Computed values

triclinic C4H5N3O5 (space group P-1), (001) plane strained biaxially by -1.2% / rVV10 (remark: doubtful) / electron effective mass m*: 5.02 mₑ